Simulation summary

According to r2SCAN, BaLaTe<sub>2</sub>(10-10) (R-3m, no. 166) (4.0 Å film) has a surface energy of 0.72 J/m2.

At the r2SCAN+SOC level, the (101) surface of CaY4Pt5 (P4/mmm) (13.5 Å film) (remark: doubtful: it includes the strain energy of another functional's geometry) shows a surface energy of 1.58 J/m2.

According to PET-OMat-S (machine-learned potential), Y<sub>3</sub>Ni<sub>2</sub>Zn(1 0 1) (P4/mmm, no. 123) (9.7 Å film) has a surface energy of 1.26 J/m2.

According to HSE06, MgRhZn(0 0 1) (I4/mmm, no. 139) (20.4 Å film) (remark: doubtful: it includes the strain energy of another functional's geometry) has a surface energy of 0.76 J/m2.

At the LDA level, ScZr<sub>2</sub>Co(1 0 0) (Pnma, no. 62) (6.2 Å film) (remark: doubtful: it includes the strain energy of another functional's geometry) shows a surface energy of 2.04 J/m2.

At the MACE-MPA-0 (machine-learned potential) level, Sr<sub>2</sub>CdO<sub>3</sub>(0 1 0) (Immm, no. 71) (10.1 Å film) shows a surface energy of 0.52 J/m2.

At the PBEsol level, the (10-10) surface of La3Ir2PtSn3 (P-62m) (6.5 Å film) shows a surface energy of 1.21 J/m2.

At the r2SCAN level, the (110) surface of rock-salt PbTe (Fm-3m) (9.1 Å film) shows a surface energy of 0.27 J/m2.

At the PBEsol level, Mn<sub>8</sub>Si(1 1 0) (I4/mmm, no. 139) (10.4 Å film) (remark: doubtful) shows a surface energy of 3.33 J/m2.

At the r2SCAN level, the (11-20) surface of HfTiN2 (R-3m) (6.2 Å film) shows a surface energy of 3.00 J/m2.

According to sX-LDA, Rb<sub>2</sub>NaP(10-10) (P6<sub>3</sub>/mmc, no. 194) (4.6 Å film) (remark: doubtful: it includes the strain energy of another functional's geometry) has a surface energy of 0.22 J/m2.

At the PET-OMat-S (machine-learned potential) level, Sc<sub>5</sub>ZrRh<sub>4</sub>(1 1 0) (P4/mmm, no. 123) (4.5 Å film) shows a surface energy of 1.32 J/m2.

At the HSE03+SOC level, ordered W<sub>0.5</sub>Mo<sub>0.5</sub>Al(1 1 0) (P4mm, no. 99) (6.8 Å film) (remark: doubtful: it includes the strain energy of another functional's geometry) shows a surface energy of 2.06 J/m2.

According to HISS, Ir<sub>5</sub>Rh<sub>4</sub>(1 0 0) (I4/mmm, no. 139) (16.1 Å film) (remark: doubtful: it includes the strain energy of another functional's geometry) has a surface energy of 3.00 J/m2.

According to HSE06, the (110) surface of ScHfIrCu (F-43m) (9.1 Å film) (remark: doubtful: it includes the strain energy of another functional's geometry) has a surface energy of 1.61 J/m2.

At the LDA level, the (11-20) surface of SrGeTeO6 (P312) (5.1 Å film) (remark: doubtful: it includes the strain energy of another functional's geometry) shows a surface energy of 1.34 J/m2.

According to r2SCAN+SOC, Sc<sub>5</sub>SnBi<sub>4</sub>(1 1 0) (I4/m, no. 87) (19.8 Å film) (remark: doubtful: it includes the strain energy of another functional's geometry) has a surface energy of 0.80 J/m2.

According to r2SCAN, Fe<sub>5</sub>As(0 1 0) (Cmmm, no. 65) (17.8 Å film) (remark: doubtful) has a surface energy of 2.69 J/m2.

At the r2SCAN level, the (101) surface of Mg2Sn5 (P4/mbm) (7.7 Å film) shows a surface energy of 0.51 J/m2.

According to BEEF-vdW, Zr<sub>2</sub>CuZn<sub>6</sub>(0001) (P-3m1, no. 164) (11.0 Å film) (remark: doubtful: it includes the strain energy of another functional's geometry) has a surface energy of 1.11 J/m2.

At the HISS level, the (100) surface of UCuBi2 (P4/nmm) (6.8 Å film) (remark: not the ground state; doubtful: it includes the strain energy of another functional's geometry) shows a surface energy of 0.53 J/m2.

According to r2SCAN, the (0001) surface of Fe9PtPd2 (P-3m1) (19.1 Å film) (remark: doubtful: it includes the strain energy of another functional's geometry) has a surface energy of 2.01 J/m2.

At the MACE-MPA-0 (machine-learned potential) level, HfTi<sub>2</sub>Al<sub>2</sub>(1 0 0) (P4/mbm, no. 127) (11.1 Å film) shows a surface energy of 1.83 J/m2.

At the PET-OMat-S (machine-learned potential) level, the (010) surface of La6SbTe3S2 (C2/m) (6.5 Å film) shows a surface energy of 0.76 J/m2.